Simulation summary

Formula & Space group & Case & Theory & Remark & Result \\
\hline
NaSrZnSiC6 & #160 & - & r²SCAN & - & volume per atom 14.4 Å3/atom \\
FrSbS3 & #4 & - & r²SCAN+rVV10 & - & ρ_calc 4.49 g/cm^3; ΔE vs. competing phases 43 meV atom⁻¹ \\
InNb8P4Se8(0001) surface & #187 & - & r²SCAN+rVV10 & - & E_surf 0.19 J/m2 \\
Cu2BeSiTe4 & I-4 & - & HSE06 with spin-orbit coupling & - & E_g,dir − E_g (HSE06+SOC) 0.33 eV; spin–orbit lowering of the HSE06 gap E_g 0.20 eV \\
AgBiTe2 (silver bismuth telluride) & #166 & - & r²SCAN+rVV10 & - & bulk modulus B 56 GPa \\
KPd3GeSi & #187 & - & r²SCAN & - & volume per atom 18.8 Å3/atom \\
LaC9 & #38 & - & r²SCAN+rVV10 & - & magnetic moment 0.00 Bohr magnetons per atom \\
Rb2HgI2Cl2(111) surface & #11 & - & r²SCAN+rVV10 & - & E_surf 0.24 J/m2 \\
Pb3O4 (red lead) & #55 & - & HSE06 & - & magnetic moment 0.00 Bohr magnetons per atom \\
Ni5Pt3O12 & #161 & - & r²SCAN & - & bulk modulus B 222 GPa \\
Ti2NbAu2B4 & P-3 & (0001) surface & r²SCAN & on (0001), next to Au & r2SCAN activation energy for H2O dissociation from the gas phase 1.28 eV; kinetic barrier to dissociation of surface-bound H2O with the r2SCAN meta-GGA 1.56 eV; r²SCAN transition state energy for dissociative chemisorption of H2O 1.28 eV \\
Hf4SbN4Te & #164 & - & r²SCAN & - & shear modulus 67 GPa; tensile modulus 174 GPa \\